PBEsol run on β-MoGe2 (001) surface, 12.3 Å thick layer finished: surface energy σ = 1.75 J m⁻²
PBEsol run on Ni2GeSi in P21/m, (010) surface, 6.8 Å film (remark: doubtful: it includes the strain energy of another functional's geometry) finished: surface energy σ = 1.85 J m⁻²
PET-OMAD-S+D3(BJ) (machine-learned potential) run on orthorhombic InGa2Al2Sb5 (100) surface in Imm2, orthorhombic, 8.9 Å thick layer finished: surface energy σ = 0.77 J m⁻²
r2SCAN run on alpha-quartz SiO2 (0001) surface in P3221, trigonal, 5.5 Å thick layer (remark: doubtful: it includes the strain energy of another functional's geometry) finished: surface energy σ = 2.56 J m⁻²; vs experiment: SiO2 (quartz, P3121): mean surface energy = 0.78 J/m² (powder)
r2SCAN+rVV10 run on D03-ordered Fe3Co (110) surface, 8.0 Å thick layer (remark: doubtful: it includes the strain energy of another functional's geometry) finished: surface energy σ = 2.87 J m⁻²
PET-OMAD-S+D3(BJ) (machine-learned potential) run on trigonal CdHg2S3 (11-20) surface in P3m1, trigonal, 4.2 Å thick layer finished: surface energy σ = 0.45 J m⁻²
PBE run on zinc-blende CdTe (110) surface, 9.3 Å thick layer finished: surface energy σ = 0.20 J m⁻²
PBEsol run on tetragonal LaC2 in I4/mmm, (001) surface, 16.3 Å film finished: surface energy σ = 0.93 J m⁻²
PBEsol run on monoclinic PtAu3 (010) surface in C2/m, monoclinic, 8.5 Å thick layer finished: surface energy σ = 1.52 J m⁻²
rVV10 run on PbCl2-type BaCl2 (010) surface, 9.4 Å thick layer (remark: doubtful: it includes the strain energy of another functional's geometry) finished: surface energy σ = 0.44 J m⁻²
r2SCAN run on hexagonal HfC (0001) surface in P63/mmc, hexagonal, 4.6 Å thick layer finished: surface energy σ = 1.69 J m⁻²; vs experiment: HfC (phase not stated): mean surface energy = 1.825 J/m² (1773 K, multiphase equilibrium)
PBE run on MnP-type PdSi in Pnma, (010) surface, 3.5 Å film (remark: doubtful: it includes the strain energy of another functional's geometry) finished: surface energy σ = 1.49 J m⁻²